{"compound": "amorphous SiO₂ with 4.1×10¹⁴ OH/cm²", "system": "tetrakis(dimethylamido)zirconium adsorbed on a full inhibitor layer of (dimethylamino)trimethylsilane (bound by SiMe3(NMe2) + H* → SiC3H9* + C2H7N; 2.8 per nm²), 1.45 nm² surface unit cell", "method": "transition-state theory on HSE06-D3(BJ)//r2SCAN+rVV10", "remark": "not checked against measurements; one patch of a glass that a learned potential made; the slab has a lower form; with estimated vibrations", "activation energy of non-dissociative desorption at 250 °C (Arrhenius) [eV]": 0.66, "log10 of the rate constant for non-dissociative desorption in s⁻¹ at 150 °C": 11.2, "log10 of the rate constant for non-dissociative desorption in s⁻¹ at 250 °C": 12.7}
{"compound": "gas-phase ion-pair formation e⁻ + B(OEt) → B⁻ + OEt⁺ (rearranged) + e⁻", "method": "CCSD(T)//ωB97X-D3(BJ)", "remark": "not checked against measurements", "thermochemical threshold Eth(0 K) [eV]": 12.25}
{"compound": "Si(100) 2×1 with both atoms of every dimer bearing one Cl", "system": "etch step (*Ge)SiCl3 + *Ge-Cl → *Ge-*Ge + SiCl4(g) (SiCl4 leaving, with a neighbour's Cl; once the site has reacted with 2 Cl2; Ge in place of three of the site's Si neighbours), surface unit cell of 1.18 nm²", "method": "transition-state theory on HSE06-D3(BJ)//r2SCAN+rVV10", "remark": "r2SCAN+rVV10 missed its lab check on barriers; includes the strain of a crowded layer", "lg(k/s⁻¹) for passage over the barrier at 25 °C": 5.3, "lg(k/s⁻¹) for passage over the barrier at 250 °C": 8.7, "lg(k/s⁻¹) for passage over the barrier at 600 °C": 10.5}
{"compound": "InGaZnO₄ in a low-density amorphous state at 4.75 g/cm³", "system": "In atom (with a share of the trapped electrons; neighbours O at 2.01, 2.18 and 2.21 Å; nearest metal In at 2.77 Å; 2.19 Å from the defect) at an O vacancy (charge 0; the missing O was bonded to 2 In and 1 Zn; nearest metals In at 2.1 Å, In at 2.2 Å, Zn at 2.5 Å, Zn at 2.8 Å and Zn at 3.6 Å)", "method": "HSE06 ΔSCF on r2SCAN geometries", "remark": "not checked against measurements; a learned potential made the glass", "indium 3d core-level binding energy minus its mean value in the film without defects [eV]": 0.07}
{"compound": "AlB2-type zirconium boride", "system": "structure optimized with r2SCAN", "method": "HSE06 + Boltzmann transport with a constant mean free path", "remark": "not checked against measurements", "transverse orbital magnetoresistance ratio averaged over three axes for field times mean free path of 100 T nm [%]": 1.8, "transverse orbital magnetoresistance ratio averaged over three axes for field times mean free path of 1000 T nm [%]": 76, "longitudinal orbital MR (three-axis average, field × mean free path = 100 T nm) [%]": 1.5, "longitudinal orbital MR (three-axis average, field × mean free path = 1000 T nm) [%]": 42}
{"compound": "an isolated pair of neutral Ca and Re atoms", "system": "lowest electronic state found, positive if the Re end is positive", "method": "scalar-relativistic r2SCAN", "dipole at 0.7 Å internuclear separation [D]": -0.79, "dipole at 0.8 Å internuclear separation [D]": -0.08, "dipole at 0.9 Å internuclear separation [D]": 0.84, "dipole at 1 Å internuclear separation [D]": 0.58, "dipole at 1.1 Å internuclear separation [D]": 0.66, "dipole at 1.2 Å internuclear separation [D]": 0.34}
{"compound": "unmodified tungsten (110)", "system": "ordered monolayer of the carboxylic acid C3H6O2 (R-COOH → RCOO* + ½ H2, R = ethyl), grafting density 3.54 molecules/nm², 1 per simulation cell", "method": "optB88-vdW on rev-vdW-DF2 geometries", "remark": "not checked against measurements; a carboxylate has bent over, and binds through its carbon too", "reaction energy per molecule relative to the uncoated surface and gas-phase molecules (negative = favorable) [eV]": -2.26}
{"compound": "cubic boron monoarsenide", "system": "substitutional P on the B site (P_B), 1 × 10²⁰ cm⁻³ defects in the +1 charge state, 1 unpaired electron each, excluding scattering by free carriers", "method": "HSE06 (partly with r2SCAN force constants) + T-matrix and Boltzmann transport", "remark": "the same calculation in r2SCAN missed its lab check on dopants that give free carriers; leaves out scattering by the defect's spin or reorientation; rough, as its electronic state depends on the k-points", "lattice thermal conductivity κL at 300 K for a boundary mean free path of 20 nm [W m⁻¹ K⁻¹]": 18.3, "lattice thermal conductivity κL at 300 K for a boundary mean free path of 100 nm [W m⁻¹ K⁻¹]": 45.0, "lattice thermal conductivity κL at 300 K for a boundary mean free path of 1000 nm [W m⁻¹ K⁻¹]": 76.5}
{"compound": "amorphous-phase SrTiO₃", "system": "reaction Sr-O + H2O → Sr-OH + H-O of one molecule with one Sr-O bond, at one 2.59 Å bond picked as typical, with the attacked Sr bonded to 7 O, and the leaving O to 1 Ti and 3 Sr at angles of 106°, 110° and 118° to the bond, with the molecule beside it, before it reacts", "method": "r2SCAN+rVV10", "remark": "a learned potential made the glass; other bonds change too", "Bader atomic charge Q of the attacked strontium centre [e]": 1.65, "Bader charge on the leaving O atom [e]": -1.29, "partial charge (Bader) on the molecule's O [e]": -1.34, "Bader charge on the transferred H atom [e]": 0.63}
{"compound": "isolated system of one neutral boron atom and one neutral silicon atom", "system": "most stable electronic state found", "method": "scalar-relativistic r2SCAN", "ε_HOMO(R = 0.07 Å) [eV]": -2.24, "ε_HOMO(R = 0.1 Å) [eV]": -2.20, "ε_HOMO(R = 0.125 Å) [eV]": -2.15, "ε_HOMO(R = 0.15 Å) [eV]": -1.87, "ε_HOMO(R = 0.2 Å) [eV]": -6.71, "ε_HOMO(R = 0.25 Å) [eV]": -7.75}
{"compound": "splitting of chemisorbed SiHI₃ into adsorbed SiHI₂ and an iodine adatom on Si-terminated NiSi₂(111)", "method": "optB88-vdW//rev-vdW-DF2", "remark": "not checked against measurements", "reaction energy for separately adsorbed reactants and products [eV]": -1.14}
{"compound": "tetragonal (P42/nmc) phase of Hf₀.₅Zr₀.₅O₂ doped with Mn on 6.25% of cation sites, with 3.12% of the O sites vacant for charge compensation", "system": "stress-free, Hf₁₅Zr₁₅Mn₂O₆₂ SQS supercell, one configuration", "method": "r2SCAN+rVV10", "remark": "not checked against measurements", "shortest axis of the pseudocubic unit cell [Å]": 5.071, "intermediate edge length of the pseudocubic cell [Å]": 5.073, "maximum pseudocubic lattice parameter [Å]": 5.157}
{"compound": "TiN", "space_group": "Fm-3m", "system": "randomly placed Ti vacancies, 2.9 per 100 lattice sites, or 6% of the Ti sites", "method": "r2SCAN on PBEsol geometries", "electronic density of states at the Fermi energy, N(EF) [states/(eV atom)]": 0.36}
{"compound": "isolated slab with 2 metal-atom layers built from bulk ferroelectric Pca21 Hf₀.₅Zr₀.₅O₂ in the (001) orientation", "system": "[001] polar axis, Hf and Zr on alternating atomic planes, coverage per 26 Å² of 1 OH⁻ (positive face) and 1 H⁺ (negative face)", "method": "HSE06 on r2SCAN+rVV10 geometries", "remark": "not checked against measurements; it may have no barrier to the lower form; sensitive to the arrangement of H; only metastable; the k-mesh can miss a band edge", "IE (positive polar face) [eV]": 7.50, "ionization energy of the negative polar surface [eV]": 7.13, "P+ surface electron affinity [eV]": 2.37, "electron affinity of the negative polar surface [eV]": 2.00, "calculated Eg (counting any surface states) [eV]": 5.1}
{"compound": "N dangling bond (backed by three Ga) near the interface of Al₂SiO₅ on GaN(0001)", "system": "1.0 Å into the GaN from interface 2, the N face, (000-1), of GaN against Al2SiO5, total charge 0, reaction: N• + H2 → N-H + H", "method": "HSE06 + transition-state theory with a kT/h prefactor", "remark": "one path at one site in one model; not checked against measurements", "log₁₀ of the forward reaction rate (s⁻¹) including zero-point energy at 125 °C": 10.6, "log₁₀ of the forward reaction rate (s⁻¹) including zero-point energy at 400 °C": 11.8, "log10(k_reverse [s⁻¹]) at 125 °C, incl. ZPE": 5.0, "log10(k_reverse [s⁻¹]) at 400 °C, incl. ZPE": 8.5}
{"compound": "oxidative attack of aqueous HO₂⁻ on the Ge–Si bond of the GeH₃–SiH₃ cluster model of SiGe", "system": "reactants plus 3 explicit H2O, etchant conc. 1 M, multistep oxidative route", "method": "ωB97M-V/SMD//B3LYP-D4", "remark": "this method missed its lab check", "ΔE_elec of the reactant complex vs. separated reactants [kJ/mol]": -19.4, "electronic energy change from the separated reactants to the first transition state (forming the Si-O bond) [kJ/mol]": -21.8, "electronic energy of the intermediate relative to the separated reactants (with the bond whole) [kJ/mol]": -35.9, "electronic energy of the second transition state relative to the separated reactants (Ge-O forms, Ge-Si breaks, O-O breaks and H transfer) [kJ/mol]": 0.8, "electronic energy of the post-reaction complex with respect to the separated reactants [kJ/mol]": -476.7}
{"compound": "the aqueous oxidation of the Si-C bond of SiF3-CH3 (a cluster model of a low-k organosilicate) by peracetic acid", "system": "3 further explicit waters, etchant at 1 mol/L, multistep oxidation", "method": "ωB97M-V/C-PCM//B3LYP-D4", "remark": "this method missed its lab check; probably too high, as this functional overestimates saddles with a long O-O bond", "Δ‡G at 25 °C (greatest increase from the reactants or any preceding local minimum) [kJ/mol]": 158.1, "log10 of the Eyring rate constant per bond (s⁻¹) at 25 °C and 1 M etchant": -14.9}
{"compound": "anatase TiO₂ co-doped with 1 Y and 1 Sb on Ti sites per 8 formula units", "system": "relaxed to zero stress, lowest-energy configuration sampled, SG P1, axes as in ideal anatase, a ≤ b", "method": "r2SCAN+rVV10", "remark": "this method missed its lab check; functionals disagree on whether it's polar; the cell is polar, so this may be a frozen ferroelectric's response", "soft-mode frequency (E ∥ a) [cm^-1]": 263, "ω_soft (E ∥ b) [cm^-1]": 99, "soft TO mode frequency for E ∥ c [cm^-1]": 279, "soft-mode share of the a-axis lattice permittivity": 0.18, "Δε_soft/ε_ion along b": 0.17, "soft-mode share of the c-axis lattice permittivity": 0.14}
{"compound": "amorphous HfO₂ with 6.7×10¹⁴ OH/cm²", "system": "reaction O-H* + Hf(NMe2)4 → O-Hf(NMe2)3* + HNMe2 (Hf(NMe2)4 = tetrakis(dimethylamido)hafnium) at a full inhibitor layer of trimethoxy(propyl)silane (bound by Si(nPr)(OMe)3 + H* → SiC5H13O2* + CH4O; 2.5 per nm²), less one molecule per cell,, lateral cell area 1.19 nm², under 10 Pa of gas", "method": "transition-state theory on rev-vdW-DF2//r2SCAN+rVV10", "remark": "not checked against measurements; from a constrained structure, not a true saddle; one patch of a glass that a learned potential made; the top may be a constrained point on the way into the layer; with estimated vibrations", "Arrhenius Ea of the reaction from the adsorbed state at 250 °C [eV]": 0.88, "log10 of the first-order rate constant for reaction of the adsorbed species, in s⁻¹, at 250 °C": -1.0, "log10 of the reverse rate constant in s⁻¹ at 250 °C": 7.2, "decadic logarithm of the reaction probability per incident molecule at 250 °C": -13.6}
{"compound": "bare Mo(110) slab", "system": "HCOOH adsorbed, 1.12 nm² surface unit cell", "method": "optB88-vdW//r2SCAN+rVV10", "remark": "not checked against measurements", "molecular adsorption energy (negative if bound) [eV]": -1.71}
{"compound": "one Sb atom on free-standing pristine hexagonal bilayer SiO2", "system": "where it lands, in a periodic sheet of 84 atoms", "method": "HSE06+rVV10 on r2SCAN+rVV10 geometries", "HOMO energy relative to the vacuum level on the atom's side [eV]": -6.04, "LUMO energy relative to the vacuum level on the atom's side [eV]": -2.97}
{"compound": "anatase polymorph of TiO₂ with substitution of 1 Ti by Dy and 1 O by F in every 8 formula units", "system": "energetically preferred among the configurations studied, no residual stress, space group No. 8 (Cm), a ≤ b (ideal anatase host axes), monodomain at 0 K with strain held fixed", "method": "r2SCAN+rVV10 with PBEsol's Born charges and ε∞", "remark": "this method missed its lab check; the anatase cell is probably only metastable; a very soft mode makes the permittivity uncertain along one axis; functionals disagree over twofold along one direction; the cell is polar, so this may be a frozen ferroelectric's response", "Tr(ε_static)/3": 85.0, "static relative permittivity along the a axis": 40.9, "static dielectric constant along b": 190, "static permittivity εc": 23.7}
{"compound": "Ga₂O₃ with an amorphous structure", "system": "O atom (bonded to 3 Ga; 3.70 Å from the defect) at interstitial H (charge -1; as a hydroxyl; nearest metals Ga at 2.6 Å, Ga at 2.6 Å, Ga at 2.8 Å, Ga at 2.9 Å and Ga at 3.1 Å)", "method": "HSE06 on r2SCAN geometries", "remark": "such values missed their lab check; a learned potential made the glass; metals trap two of the electrons, and in HSE06 such forms are almost never as stable as charge +1; includes a lasting rearrangement of the glass", "¹⁷O C_Q [MHz]": 5.78}
{"compound": "the gas-phase reaction cyclo[CH(SiI3)CHCHCHCH] → Cp + SiI3", "method": "ωB97M-V//PBE0-D3(BJ)", "remark": "not checked against measurements", "298 K enthalpy of reaction [kJ/mol]": 285.9}
{"compound": "gas-phase reaction In(NEtMe)3 + H2S → In(NEtMe)2(SH) + HNEtMe", "method": "CCSD(T)//ωB97M-V", "remark": "not checked against measurements; the reactants first form a complex; the barrier from the reactants' complex may be much higher", "HTS − ΣH(separated reactants) at 298 K, one step [kJ/mol]": -32.3}
{"compound": "C interstitial at the asymmetric Σ75 (3 4̄ 0)/(2 1̄1 10) GB (θ = 52.2°) in CsCl-structured NiAl", "system": "108 sites prescreened with a machine-learned potential, this one at rank 98 from the most stable, 0.81 solute atoms per square nanometre", "method": "r²SCAN", "remark": "not checked against measurements; may depend on the cell's size", "E_seg (vs. most stable site in bulk NiAl, negative = bound) [eV]": -0.01}
{"compound": "gaseous Co(CH3O)(CO)2", "method": "ωB97X-D3(BJ)", "electric dipole moment [D]": 2.16}
{"compound": "β-trisilicon tetranitride", "space_group": "P6₃/m", "system": "P–H defect pair (P_Si–Hᵢ), net magnetization 0 μB (q = +2), 1 μB (q = +1), metastable geometry for q = +2", "method": "HISS", "remark": "a lower electronic state was found; it has rearranged away from the named sites; one charge is never the lowest (negative U); the pair isn't bound at some charges; the carrier changes its orbital on the way; one vibration describes it poorly; such barriers missed their lab check, and real ones can be far lower", "classical barrier for hole capture at charge state +1 (configuration-coordinate diagram) [eV]": 0.24}
{"compound": "gas-phase reaction Cu(hfac)(PF3) → Cu(hfac) + PF3", "system": "hfac: hexafluoroacetylacetonato", "method": "PBE0-D3(BJ)", "initial-state Cu-P bond length for the ligand that is lost [Å]": 2.077, "overall Wiberg-Mayer bond order between the leaving ligand and the rest of the complex": 0.64, "relaxed bond force constant k_relaxed for the bond that dissociates [N/m]": 195, "q_Bader(LG), reactant (LG = leaving group) [e]": 0.10, "electronic dissociation energy to unrelaxed fragments [kJ/mol]": 164}
{"compound": "Si•(O₂Si) dangling bond near the Si(110)/SiO₂ boundary", "system": "1.4 Å into the amorphous SiO2 from interface 1, total charge -1, reaction: Si-H + H in a bond of the channel → bare Si + H2", "method": "r2SCAN + transition-state theory with a kT/h prefactor", "remark": "one path at one site in one model; the bonds that change differ from those named; the same calculation in HSE06 missed its lab check", "log₁₀ of the forward reaction rate (s⁻¹) including zero-point energy at 125 °C": -7.0, "log₁₀ of the forward reaction rate (s⁻¹) including zero-point energy at 400 °C": 1.4}
{"compound": "LaAu2", "space_group": "P6/mmm", "system": "r2SCAN structure", "method": "PBEsol + Boltzmann transport with a constant relaxation time", "remark": "the same calculation in r2SCAN missed its lab check on Hall coefficients for a constant mean free path; the lattice has imaginary phonons at 295 K in one or more functionals", "ordinary low-field Hall coefficient RH for B ∥ a at 295 K (negative for electrons) [×10⁻¹⁰ m³/C]": 0.136, "ordinary Hall coefficient R0 in the low-field limit (T = 295 K, H ∥ c, negative for electrons) [×10⁻¹⁰ m³/C]": 0.478, "direction-averaged initial slope dρ_H/dB of the ordinary Hall resistivity at 295 K (negative if electron-like) [×10⁻¹⁰ m³/C]": 0.250}
{"compound": "α-AlF3(11-20)", "system": "reaction Al* + F* + HNMe2(g) → Al(NMe2)* + HF(g) at a top Al atom (originally bonded to 5 F), 1.39 nm² cell", "method": "r2SCAN+rVV10", "remark": "not checked against measurements", "ΔE of ligand uptake [eV]": 0.68}